Formula & Space group & Method & Density of states N(E) averaged over approximately EF ± 0.4 eV [states/eV per atom] & Spin polarization near the Fermi level [%] & Highest spin magnetic moment among all atomic sites [μ_B] & observed \\
\hline
Pt3V & Pm-3m & PBE & 1.048 & 69.02 & 1.458 & Pt3V (phase not stated): ordered moment = 1 μB (for V, 1.7 K, atomically ordered) \\